First-principles data

Task: estimate the HSE06 result for Be2MgSe3 (Cc, #9) (on the lattice of MgBe2S3).
Answer: theoretical bandgap 3.21 eV

Q: What does HSEsol give for orthorhombic stannous sulfide (Pnma, #62) (+2% biaxial strain in the (100) plane, other dimensions held)?
A: The theoretical bandgap is 1.66 eV.
Measurements on unstrained SnS (orthorhombic, Pnma) find a band gap of 1.1 eV (approximate).

Task: estimate the PBEsol+DMFT result for C3Si2Ti (Pmm2, #25) (on the lattice of ZrSi2C3).
Answer: theoretical bandgap 1.12 eV

Q: What does HSE12 give for ordered AlP0.5As0.25Sb0.25 (Amm2, #38) (-0.75% biaxial strain in the (001) plane)?
A: The theoretical bandgap is 1.17 eV.

Task: estimate the PBEsol result for ordered Ta0.5Nb0.5Mo3 (P4/mmm, #123) (+1% biaxial strain in the (100) plane).
Answer: theoretical bandgap 0.00 eV

Q: What does SCAN give for ordered Rb0.5Na0.5ZnAs (P-3m1, #164)?
A: The theoretical bandgap is 0.62 eV.

Task: estimate the DD-r2SCANH result for Ga2SSeTe2Zn (P1, #1).
Answer: theoretical bandgap 2.43 eV

Task: estimate the HSE06 result for YMgB4 (P6/mmm) (2 + 2 superlattice).
Answer: theoretical bandgap 0.00 eV

Task: estimate the r2SCAN result for CHf4N3 (Pm-3m, #221).
Answer: theoretical bandgap 0.00 eV

Task: estimate the r2SCAN+SOC result for MoPt2 (Immm, #71) (+1.6% biaxial strain in the (100) plane).
Answer: theoretical bandgap 0.00 eV

Task: estimate the r2SCAN-L result for MoH (P63/mmc).
Answer: theoretical bandgap 0.00 eV

Q: What does HSE06 give for Cd7S2Se2Te3 (R3m, #160) (on the lattice of Hg7S2Se2Te3)?
A: The theoretical bandgap is 0.83 eV.